DFT results

formula, symmetry, theory, remark, combined area of the spin-up and spin-down Fermi surfaces [Å⁻²], Fermi velocity averaged over the Fermi surface [×10⁵ m/s], DOS at EF [states/(eV atom)]
delta-TaN, Fm-3m, r2SCAN+SOC, not checked against measurements; the lattice has imaginary phonons at 295 K in one or more functionals, 62.2, 10.9, 0.385
β-brass (CuZn), Pm-3m, DFT-r2SCAN, not checked against measurements, 42.9, 14.2, 0.235